First-principles data

compound  system  functional  remark  result
the aqueous cleavage of the Si-O bond of Si(OH)3-OAl(OH)3⁻ (a cluster model of a silicate of Al) by water  3 further explicit waters, in pure water, associative path  ωB97M-V/C-PCM//B3LYP-D4  this method missed its lab check; includes the metal's uptake of water; the metal may hold too few waters; forms with a further bridge, which can be much lower, were left out  Gibbs free energy of the reactant complex relative to the separated reactants at 25 °C -7.1 kJ/mol; first transition-state Gibbs energy referenced to infinitely separated reactants (silicon–oxygen bond formation and 2 hydrogen transfers, 25 °C) 107.8 kJ/mol; ΔG(separated reactants → intermediate adduct) at 25 °C 53.4 kJ/mol; Gibbs free energy of TS2 (Si–O bond cleavage) relative to the separated reactants at 25 °C 53.7 kJ/mol; Gibbs energy ΔG of the post-reactive complex relative to the reactants at infinite separation (25 °C) 16.3 kJ/mol
P–O scission by H3PO4(aq) in PO(OH)2-OSi(OH)3 (PSG cluster model)  3 further explicit waters, etchant at 1 mol/L, direct path with no adduct  r²SCAN-D4/SMD//B3LYP-D4  this method missed its lab check  Gibbs free energy of the reactant complex relative to the separated reactants at 25 °C -26.4 kJ/mol; Gibbs energy of the transition state relative to the separated reactants (P-O forms, P-O breaks and H transfer, 25 °C) 120.0 kJ/mol; Gibbs energy ΔG of the post-reactive complex relative to the reactants at infinite separation (25 °C) -3.6 kJ/mol
rupture of the Ta–N bond of TaO(OH)2-NHTaO(OH)2 (a molecular model of the oxidised surface of tantalum nitride) by the HF2⁻ anion in water  3 further explicit waters, etchant at 1 mol/L, a path on which the metal first binds the new group  LC-ωPBE-D3(BJ)/SMD//B3LYP-D4  this method missed its lab check; includes the metal's uptake of water; the metal may hold too few waters; forms with a further bridge, which can be much lower, were left out  Gibbs free energy of the reactant complex relative to the separated reactants at 25 °C -104.7 kJ/mol; Gibbs free energy of the first transition state (Ta-F bond formation and H transfer) relative to the separated reactants at 25 °C -75.3 kJ/mol; relative Gibbs energy ΔG of the intermediate (bond uncleaved, incoming non-water group bound to the metal, 25 °C, separated reactants as zero) -157.5 kJ/mol; Gibbs free energy of TS2 (Ta–N bond cleavage with H transfer) relative to the separated reactants at 25 °C -103.9 kJ/mol; Gibbs energy ΔG of the post-reactive complex relative to the reactants at infinite separation (25 °C) -206.3 kJ/mol
Si(OH)F-Si + F⁻ reaction in water (Si–Si cleavage, (100)-like edge of the H-capped Si10 cage)  3 further explicit waters, etchant at 1 mol/L, associative path  r²SCAN-D4/SMD//B3LYP-D4  this method missed its lab check  Gibbs free energy of the reactant complex relative to the separated reactants at 25 °C 8.8 kJ/mol; ΔG(INT1, adduct) at 25 °C relative to separated reactants 3.6 kJ/mol; ΔG of the second intermediate vs. separated reactants (bond broken, new group bound to the center, 25 °C) 13.1 kJ/mol; free energy of the H-transfer transition state TS3 relative to the isolated reactants at 25 °C 7.5 kJ/mol; Gibbs energy ΔG of the post-reactive complex relative to the reactants at infinite separation (25 °C) -89.7 kJ/mol
Si–O bond rupture in Si(OH)3-OH on reaction with HCl in aqueous medium  3 further explicit waters, etchant at 1 mol/L, its parts already together, associative path  ωB97M-V/C-PCM//B3LYP-D4  this method missed its lab check  Gibbs free energy of the reactant complex relative to the separated reactants at 25 °C 14.9 kJ/mol; first transition-state Gibbs energy referenced to infinitely separated reactants (silicon–chlorine bond formation and 2 hydrogen transfers, 25 °C) 51.8 kJ/mol; ΔG(separated reactants → intermediate adduct) at 25 °C 50.5 kJ/mol; Gibbs free energy of TS2 (Si–O bond cleavage) relative to the separated reactants at 25 °C 70.8 kJ/mol; Gibbs energy ΔG of the post-reactive complex relative to the reactants at infinite separation (25 °C) 37.5 kJ/mol
aqueous cleavage of the Si-F bond of Si(OSiH3)3-F (a cluster model of fluorinated SiO2) by HO2⁻ (keeping its O-O bond)  3 further explicit waters, etchant at 1 mol/L, associative path  r²SCAN-D4/SMD//B3LYP-D4  this method missed its lab check  Gibbs free energy of the reactant complex relative to the separated reactants at 25 °C 20.6 kJ/mol; ΔG(separated reactants → intermediate adduct) at 25 °C -16.8 kJ/mol; Gibbs free energy of TS2 (Si–F bond cleavage) relative to the separated reactants at 25 °C 14.0 kJ/mol; Gibbs energy ΔG of the post-reactive complex relative to the reactants at infinite separation (25 °C) -5.5 kJ/mol
solution-phase oxidation by HO2⁻ of the Ge–Si linkage in GeH(SiH3)2–SiH3 (a cluster mimicking SiGe, with water as solvent)  3 further explicit waters, etchant at 1 mol/L, multistep oxidation  r²SCAN-D4/SMD//B3LYP-D4  this method missed its lab check  Gibbs free energy of the reactant complex relative to the separated reactants at 25 °C 26.1 kJ/mol; relative Gibbs energy of TS1 (Si-O formation, 25 °C, separated reactants taken as zero) 35.5 kJ/mol; relative Gibbs free energy of Int1 (bond unbroken, 25 °C, separated reactants = 0) 8.2 kJ/mol; ΔG(separated reactants → intermediate 2) at 25 °C (bond cleavage with no replacement) 9.8 kJ/mol; Gibbs energy of the third transition state relative to the separated reactants (Ge-O forms and O-O breaks, 25 °C) 22.1 kJ/mol; Gibbs energy ΔG of the post-reactive complex relative to the reactants at infinite separation (25 °C) -400.0 kJ/mol
splitting of the silicon model compound SiH2(OH)-SiF3 at the Si-Si bond by the HF2⁻ anion in water  3 further explicit waters, etchant at 1 mol/L, associative path  ωB97M-V/SMD//B3LYP-D4  this method missed its lab check  Gibbs free energy of the reactant complex relative to the separated reactants at 25 °C 3.2 kJ/mol; relative Gibbs energy of TS1 (Si-F formation, 25 °C, separated reactants taken as zero) 22.1 kJ/mol; ΔG(INT1, adduct) at 25 °C relative to separated reactants -0.9 kJ/mol; G_rel of the second TS (Si–Si bond rupture, 25 °C, zero at the isolated reactants) 6.5 kJ/mol; ΔG of the second intermediate vs. separated reactants (bond broken, new group bound to the center, 25 °C) -6.6 kJ/mol; relative Gibbs energy of TS3 at 25 °C (Si-F bond formation and H transfer, separated reactants = 0) 7.4 kJ/mol
the aqueous cleavage of the Ge-H bond of GeH(GeH3)2-H (a cluster model of germanium) by HF  no further explicit waters, etchant at 1 mol/L, direct path with no adduct  PBE0-D3(BJ)/SMD//B3LYP-D4  this method missed its lab check  Gibbs free energy of the reactant complex relative to the separated reactants at 25 °C 20.3 kJ/mol; G(TS) − ΣG(isolated reactants) at 25 °C for Ge–F formation and Ge–H scission with H transfer 171.7 kJ/mol; Gibbs energy ΔG of the post-reactive complex relative to the reactants at infinite separation (25 °C) -7.4 kJ/mol
the aqueous cleavage of the Si-Si bond of SiH3-SiH3 (a cluster model of silicon) by HF2⁻ with NH4⁺  3 further explicit waters, etchant at 1 mol/L, its parts already together, associative path  ωB97M-V/SMD//B3LYP-D4  this method missed its lab check  Gibbs free energy of the reactant complex relative to the separated reactants at 25 °C 26.5 kJ/mol; relative Gibbs energy of TS1 (Si-F formation, 25 °C, separated reactants taken as zero) 82.6 kJ/mol; ΔG(separated reactants → intermediate adduct) at 25 °C 67.1 kJ/mol; relative Gibbs free energy of transition state 2 at 25 °C (Si–Si bond cleavage and H transfer, separated reactants taken as zero) 103.0 kJ/mol; Gibbs energy ΔG of the post-reactive complex relative to the reactants at infinite separation (25 °C) -80.2 kJ/mol
the aqueous cleavage of the Si-N bond of Si(NH2)2-NH in the ring Si(NH2)2NH(SiH2NH) (a cluster model of silicon nitride) by acid hydrolysis with H3O⁺  3 further explicit waters, etchant at 1 mol/L, associative path  r²SCAN-D4/SMD//B3LYP-D4  this method missed its lab check  Gibbs free energy of the reactant complex relative to the separated reactants at 25 °C -13.4 kJ/mol; relative Gibbs energy of TS1 (Si-O formation, 25 °C, separated reactants taken as zero) 1.9 kJ/mol; ΔG(INT1, adduct) at 25 °C relative to separated reactants -20.1 kJ/mol; Gibbs energy ΔG of the 2nd intermediate (addition complex) relative to the infinitely separated reactants at 25 °C -22.3 kJ/mol; ΔG(separated reactants → adduct IM3) at 25 °C -70.6 kJ/mol; ΔG(isolated reactants → TS4 with 2 H transfers) at 25 °C -60.0 kJ/mol
oxidative reaction of CH3C(O)OOH with the Si–Si linkage of the silicon model cluster Si(SiH3)F2–SiH3 in aqueous medium  3 further explicit waters, etchant at 1 mol/L, multistep oxidation  DLPNO-CCSD(T)/CBS//B3LYP-D4 plus ωB97M-V/SMD solvation  this method missed its lab check  Gibbs free energy of the reactant complex relative to the separated reactants at 25 °C 28.9 kJ/mol; Gibbs free energy of the first transition state (Si-O bond formation and H transfer) relative to the separated reactants at 25 °C 48.1 kJ/mol; ΔG(separated reactants → intermediate adduct) at 25 °C 37.2 kJ/mol; Gibbs free energy change from the free reactants to the second transition state (Si–O bond forms as the Si–Si and O–O bonds break) at 25 °C 60.0 kJ/mol; Gibbs energy ΔG of the post-reactive complex relative to the reactants at infinite separation (25 °C) -537.8 kJ/mol
aqueous cleavage of the Si-O bond of Si(CH3)3-OSi(OH)3 (a cluster model of a silylated oxide or low-k film) by HF with H3O⁺  3 further explicit waters, etchant at 1 mol/L, its parts already together, direct path with no adduct  ωB97M-V/SMD//B3LYP-D4  this method missed its lab check  Gibbs free energy of the reactant complex relative to the separated reactants at 25 °C 23.9 kJ/mol; Gibbs free energy of the transition state (Si–F formation, Si–O cleavage, 3 H transfers) relative to the separated reactants at 25 °C 90.8 kJ/mol; Gibbs energy ΔG of the post-reactive complex relative to the reactants at infinite separation (25 °C) 9.9 kJ/mol
attack by HF2⁻(aq) on the SiON model cluster Si(NH2)3-OSiH3 with rupture of the Si–O bond  3 further explicit waters, etchant at 1 mol/L, associative path  LC-ωPBE-D3(BJ)/SMD//B3LYP-D4  this method missed its lab check  Gibbs free energy of the reactant complex relative to the separated reactants at 25 °C 19.4 kJ/mol; relative Gibbs energy of TS1 (Si-F formation, 25 °C, separated reactants taken as zero) 31.3 kJ/mol; ΔG(INT1, adduct) at 25 °C relative to separated reactants -30.5 kJ/mol; Gibbs free energy of TS2 (2 H transfers) relative to the separated reactants at 25 °C 33.9 kJ/mol; Gibbs energy ΔG of the 2nd intermediate (addition complex) relative to the infinitely separated reactants at 25 °C 34.1 kJ/mol; ΔG(TS3, Si–O cleavage + H transfer) vs. separated reactants at 25 °C 57.1 kJ/mol
F⁻-induced Si-Ge bond rupture with NH4⁺ present in the Si(GeH3)(OH)2-GeH3 cluster model of SiGe in aqueous media  3 further explicit waters, etchant at 1 mol/L, its parts already together, associative path  ωB97M-V/SMD//B3LYP-D4  this method missed its lab check  Gibbs free energy of the reactant complex relative to the separated reactants at 25 °C 10.1 kJ/mol; relative Gibbs energy of TS1 (Si-F formation, 25 °C, separated reactants taken as zero) 35.0 kJ/mol; ΔG(INT1, adduct) at 25 °C relative to separated reactants 18.3 kJ/mol; Gibbs free energy of TS2 (Si–Ge bond cleavage) relative to the separated reactants at 25 °C 30.9 kJ/mol; ΔG of the second intermediate vs. separated reactants (bond broken, new group bound to the center, 25 °C) 11.1 kJ/mol; free energy of the H-transfer transition state TS3 relative to the isolated reactants at 25 °C 19.3 kJ/mol
aqueous scission of the silicon–oxygen bond in Si(OSiH3)(OH)F-OSiH3 (a molecular model for SiO2) by HF in the presence of H3O⁺  3 further explicit waters, etchant at 1 mol/L, its parts already together, associative path  PBE0-D3(BJ)/SMD//B3LYP-D4  this method missed its lab check  Gibbs free energy of the reactant complex relative to the separated reactants at 25 °C 26.7 kJ/mol; Gibbs free energy of the first transition state (Si-F bond formation and H transfer) relative to the separated reactants at 25 °C 59.9 kJ/mol; ΔG(INT1, adduct) at 25 °C relative to separated reactants 44.4 kJ/mol; ΔG‡(TS2, H transfer) measured from the separated reactants at 25 °C 44.6 kJ/mol; Gibbs energy ΔG of the 2nd intermediate (addition complex) relative to the infinitely separated reactants at 25 °C 36.0 kJ/mol; Gibbs free energy of TS3 (Si-O bond cleavage) relative to the separated reactants at 25 °C 47.9 kJ/mol
aqueous oxidation of the Si-H bond of Si(OSiH3)(SiH3)2-H (a cluster model of silicon's native oxide) by peracetic acid  3 further explicit waters, etchant at 1 mol/L, multistep oxidation  ωB97M-V/C-PCM//B3LYP-D4  this method missed its lab check  Gibbs free energy of the reactant complex relative to the separated reactants at 25 °C 34.2 kJ/mol; first transition-state Gibbs energy referenced to infinitely separated reactants (silicon–oxygen bond formation and 2 hydrogen transfers, 25 °C) 75.5 kJ/mol; ΔG(separated reactants → intermediate adduct) at 25 °C 66.5 kJ/mol; free energy of the second transition state (H–O bond forming, Si–H and O–O bonds breaking, hydrogen transfer) with respect to the isolated reactants at 25 °C 118.5 kJ/mol; Gibbs energy ΔG of the post-reactive complex relative to the reactants at infinite separation (25 °C) -409.5 kJ/mol
aqueous cleavage of the Si-O bond of Si(OH)3-OB(OH)3⁻ (a cluster model of borosilicate glass) by acid hydrolysis with H3O⁺  3 further explicit waters, etchant at 1 mol/L, associative path  r²SCAN-D4/SMD//B3LYP-D4  this method missed its lab check  Gibbs free energy of the reactant complex relative to the separated reactants at 25 °C -26.2 kJ/mol; relative Gibbs energy of TS1 (Si-O formation, 25 °C, separated reactants taken as zero) 35.9 kJ/mol; ΔG(separated reactants → intermediate adduct) at 25 °C 29.0 kJ/mol; ΔG‡ of TS2 (Si–O scission with 2 H transfers, 25 °C) measured from the separated reactants 33.1 kJ/mol; Gibbs energy ΔG of the post-reactive complex relative to the reactants at infinite separation (25 °C) -14.0 kJ/mol
Si–O bond cleavage in Si(OH)F2-OSiH3 (a cluster model of SiO2) by H3PO4 in aqueous solution  3 further explicit waters, etchant at 1 mol/L, associative path  ωB97M-V/SMD//B3LYP-D4  this method missed its lab check  Gibbs free energy of the reactant complex relative to the separated reactants at 25 °C 10.6 kJ/mol; relative Gibbs energy of TS1 (Si-O formation, 25 °C, separated reactants taken as zero) 33.7 kJ/mol; ΔG(INT1, adduct) at 25 °C relative to separated reactants 29.0 kJ/mol; Gibbs energy ΔG of the 2nd intermediate (addition complex) relative to the infinitely separated reactants at 25 °C 47.0 kJ/mol; Gibbs free energy of TS3 (Si-O bond cleavage) relative to the separated reactants at 25 °C 48.3 kJ/mol; Gibbs energy ΔG of the post-reactive complex relative to the reactants at infinite separation (25 °C) 45.4 kJ/mol
aqueous cleavage of the Si-O bond of Si(C2H5)(OH)2-OSiH3 (a cluster model of a low-k film or a silane's monolayer) by HF  3 further explicit waters, etchant at 1 mol/L, associative path  PBE0-D3(BJ)/SMD//B3LYP-D4  this method missed its lab check  Gibbs free energy of the reactant complex relative to the separated reactants at 25 °C 15.9 kJ/mol; ΔG(INT1, adduct) at 25 °C relative to separated reactants 69.1 kJ/mol; Gibbs energy ΔG of the 2nd intermediate (addition complex) relative to the infinitely separated reactants at 25 °C 52.4 kJ/mol; Gibbs energy ΔG of the post-reactive complex relative to the reactants at infinite separation (25 °C) 9.6 kJ/mol
the aqueous cleavage of the Si-N bond of Si(NH2)3-N(CH3)SiH3 (a cluster model of SiCN) by water  3 further explicit waters, in pure water, associative path  r²SCAN-D4/SMD//B3LYP-D4  this method missed its lab check  Gibbs free energy of the reactant complex relative to the separated reactants at 25 °C 1.7 kJ/mol; relative Gibbs energy of TS1 (Si-O formation, 25 °C, separated reactants taken as zero) 71.0 kJ/mol; ΔG(INT1, adduct) at 25 °C relative to separated reactants -7.8 kJ/mol; ΔG‡(TS2, H transfer) measured from the separated reactants at 25 °C 6.7 kJ/mol; Gibbs energy ΔG of the 2nd intermediate (addition complex) relative to the infinitely separated reactants at 25 °C 5.6 kJ/mol; free energy of the H-transfer transition state TS3 relative to the isolated reactants at 25 °C 43.2 kJ/mol
the aqueous oxidation of the Si-Si bond of Si(OSiH3)3-SiH3 (a cluster model of silicon under its native oxide) by H2O2  3 further explicit waters, etchant at 1 mol/L, one-step oxidation  ωB97M-V/C-PCM//B3LYP-D4  this method missed its lab check  Gibbs free energy of the reactant complex relative to the separated reactants at 25 °C 45.3 kJ/mol; Gibbs energy of the transition state relative to the separated reactants (2 Si-O bonds form, Si-Si breaks, O-O breaks and 4 H transfers, 25 °C) 122.7 kJ/mol; Gibbs energy ΔG of the post-reactive complex relative to the reactants at infinite separation (25 °C) -515.6 kJ/mol
the aqueous cleavage of the Si-Si bond of SiH(SiH3)2-SiH3 (a cluster model of silicon) by water (helped by F⁻)  3 further explicit waters, etchant at 1 mol/L, associative path  ωB97M-V/C-PCM//B3LYP-D4  this method missed its lab check  Gibbs free energy of the reactant complex relative to the separated reactants at 25 °C 38.1 kJ/mol; first transition-state Gibbs energy referenced to infinitely separated reactants (silicon–oxygen bond formation and 2 hydrogen transfers, 25 °C) 99.4 kJ/mol; ΔG(INT1, adduct) at 25 °C relative to separated reactants 86.1 kJ/mol; G_rel of the second TS (Si–Si bond rupture, 25 °C, zero at the isolated reactants) 120.4 kJ/mol; ΔG of the second intermediate vs. separated reactants (bond broken, new group bound to the center, 25 °C) 105.6 kJ/mol; ΔG‡ of TS3 (step with 3 H transfers) with respect to the separated reactants at 25 °C 106.1 kJ/mol
aqueous oxidation of the Si-Si bond of Si(SiH3)(OH)2-SiH3 (a cluster model of silicon) by H2O2 with F⁻  3 further explicit waters, etchant at 1 mol/L, its parts already together, multistep oxidation  LC-ωPBE-D3(BJ)/SMD//B3LYP-D4  this method missed its lab check  Gibbs free energy of the reactant complex relative to the separated reactants at 25 °C 10.5 kJ/mol; ΔG(separated reactants → intermediate adduct) at 25 °C 57.7 kJ/mol; ΔG‡ of TS2 measured from the separated reactants at 25 °C (Si–O formation with Si–Si and O–O scission and 2 H transfers) 79.1 kJ/mol; Gibbs energy ΔG of the post-reactive complex relative to the reactants at infinite separation (25 °C) -528.2 kJ/mol